Q: What does CCSD(T) with measured sublimation enthalpies give for the reaction RuO4(g) + 8/3 NH3(g) → Ru(s) + 4/3 N2(g) + 4 H2O(g)?
A: The reaction enthalpy at 298 K is -6.69 eV.

Task: estimate the harmonic transition-state theory on rev-vdW-DF2 result for the reaction Ni(tmeda)Cl* → NiCl* + tmeda* on Ni/Si-terminated NiSi(111) (tmeda: tetramethylethylenediamine) (remark: this method missed its lab check on barriers).
Answer: log10 of the forward rate constant in s⁻¹ (200 °C) 8.9, log10 of the forward rate constant in s⁻¹ (300 °C) 9.8, log10 of the forward rate constant in s⁻¹ (400 °C) 10.4 and log10 of the backward rate constant in s⁻¹ (300 °C, per site at unit coverages) 7.4

Task: estimate the LAK on r2SCAN geometries result for a Ga atom (bonded to 4 O and 1 H; to 4 O without the defect; 2.10 Å from the defect) at an O vacancy holding one H (charge -1; as H on metal; the missing O was bonded to 2 In and 1 Ga; nearest metals Ga at 2.1 Å, Ga at 2.3 Å, In at 2.6 Å, In at 2.8 Å and In at 3.5 Å) in amorphous InGaZnO4 (remark: such values missed their lab check; a learned potential made the glass; it may ionize in a larger cell; metals trap two of the electrons, and in HSE06 such forms are almost never as stable as charge +1).
Answer: quadrupole coupling C_Q of ⁷¹Ga 35.1 MHz

Task: estimate the LAK + Boltzmann transport with a constant relaxation time result for TaBe12 [I4/mmm, tetragonal] (r²SCAN geometry) (remark: the same calculation in r2SCAN missed its lab check on Hall coefficients for a constant mean free path).
Answer: ordinary weak-field Hall coefficient at 295 K (negative if electron-like) (field along a) 3.80 ×10⁻¹⁰ m³/C, ordinary weak-field Hall coefficient at 295 K (negative if electron-like) (field along c) 6.67 ×10⁻¹⁰ m³/C and ordinary weak-field Hall coefficient at 295 K (negative if electron-like) (averaged over directions) 4.76 ×10⁻¹⁰ m³/C

Task: estimate the r2SCAN+rVV10 result for tetragonal ZrO2 (P42/nmc) whose cation sites are 6.25% Y and 3.12% Si and whose O sites are 1.56% vacant for charge compensation (σ = 0, single SQS configuration, Zr29Y2SiO63).
Answer: volume per cation site 33.82 Å³

Task: estimate the r2SCAN + T-matrix and Boltzmann transport result for La replacing Ga (La(Ga)) in beta-Ga2O3 [C2/m, monoclinic] (oct. Ga site, uncharged, defect conc. 1E20/cm³) (remark: this method missed its lab check).
Answer: mean phonon-defect scattering rate from the force-constant change alone (1.5 THz) 89 ns⁻¹, mean phonon-defect scattering rate from the force-constant change alone (2 THz) 39 ns⁻¹, mean phonon-defect scattering rate from the force-constant change alone (3 THz) 61 ns⁻¹, mean phonon-defect scattering rate from the force-constant change alone (4 THz) 90 ns⁻¹ and mean phonon-defect scattering rate from the force-constant change alone (6 THz) 78 ns⁻¹

Q: What does ωB97M-V/SMD//B3LYP-D4 give for the aqueous cleavage of the Si-O bond of Si(OPO(OH)2)(OSiH3)2-OSiH3 (a cluster model of SiO2) by F⁻ (associative pathway, 3 additional explicit waters, etchant concentration 1 mol/L) (remark: this method missed its lab check)?
A: The gas-phase electronic part of the Gibbs energy barrier at 25 °C is -28.0 kJ/mol, the continuum solvation part of the Gibbs energy barrier at 25 °C is 60.8 kJ/mol, the zero-point part of the Gibbs energy barrier at 25 °C is -9.5 kJ/mol, the thermal enthalpy part of the Gibbs energy barrier at 25 °C is -1.3 kJ/mol and the entropic (-TΔS) part of the Gibbs energy barrier at 25 °C is 2.1 kJ/mol.

Q: What does LC-ωPBE-D3(BJ)/SMD//B3LYP-D4 give for the attack by the O atom of aqueous NH2OH on GeO2 (modeled by the Ge(OH)3-OGe(OH)3 cluster) with rupture of the Ge–O bond (1 M etchant, 3 more waters treated explicitly, associative channel, distinct from the lowest-lying path found) (remark: this method missed its lab check)?
A: The Gibbs energy barrier at 25 °C (largest rise from the reactants or any minimum reached first) is 59.3 kJ/mol.

Q: What does DFT-LDA give for Sr/Ge co-substituted wurtzite GaN with cation-site fractions of 8.33% Sr and 8.33% Ge (σ = 0, single SQS configuration, Ga40Sr4Ge4N48) (remark: not checked against measurements; the atoms moved further after the cell was relaxed, which leaves some stress)?
A: The lattice constant a is 3.208 Å and the lattice constant c is 5.225 Å.

Task: estimate the B2GP-PLYP-D3(BJ)//ωB97X-D3(BJ) result for the gas-phase dissociative ionization e⁻ + AlMeCl → AlCl⁺ + CH3 + 2 e⁻ (remark: not checked against measurements).
Answer: thermochemical threshold energy at 0 K 10.57 eV

Task: estimate the ωB97X-D3(BJ) result for gaseous IrO2Cl (name: chlorodioxoiridium).
Answer: zero-point energy 0.202 eV

Q: What does optB88-vdW on rev-vdW-DF2 geometries give for an ordered monolayer of the phosphonic acid C12H27O3P (R-PO(OH)2 → RPO3H* + ½ H2, R = dodecyl) on bare Ta(110) substrate (Γ = 4.35 molecules nm⁻², 1/cell) (remark: not checked against measurements)?
A: The reaction energy per molecule (from the uncoated surface and the gas, negative if favourable) is -4.53 eV.

Task: estimate the r2SCAN + T-matrix and Boltzmann transport result for Sn on Si's site in β-Si3N4 [P63/m] (neutral, 1e20 defects/cm³, averaged over directions) (remark: this method missed its lab check; may not be converged in the phonon mesh; this method makes the pure crystal's conductivity far too high).
Answer: lattice thermal conductivity at 200 K 91.8 W/(m K), lattice thermal conductivity at 400 K 56.1 W/(m K) and lattice thermal conductivity at 600 K 41.6 W/(m K)

Task: estimate the PBE0-D3(BJ)//ωB97X-D3(BJ) result for H⁻ production by DEA to gas-phase CH2FCH2 with C2H3F as the neutral fragment (parent molecule: 2-fluoroethyl radical) (remark: not checked against measurements).
Answer: thermochemical threshold energy at 0 K 0.87 eV

Q: What does r2SCAN+rVV10 give for the reaction Si-O + H2O → Si-OH + H-O of one molecule with one Si-O bond in porous organosilicate glass (SiCOH) with two methyl groups to three Si (modelled as Si27C18O45H54) (at one 1.61 Å bond picked for a low transition state, with the attacked Si bonded to 4 O, and the leaving O to 2 Si at an angle of 133° to the bond, in the product) (remark: the glass is a bond-switching model)?
A: The distance from the attacked Si to the leaving O is 3.28 Å, the distance from the attacked Si to the molecule's O is 1.61 Å, the distance from the molecule's O to the transferred H is 2.97 Å and the distance from the leaving O to the transferred H is 0.97 Å.

Task: estimate the r2SCAN+rVV10 result for a rock-salt MgO supercell with 2 of its 16 Mg atoms replaced by Be (coherent (111) epilayer on TiN, single SQS cell with P1 symmetry) (remark: not checked against measurements).
Answer: mean bond length of Be 1.620 Å, shortest bond of Be 1.588 Å, effective coordination number of Be 3, largest displacement of Be from its ideal site 0.83 Å, mean bond length of Mg 2.097 Å and shortest bond of Mg 1.993 Å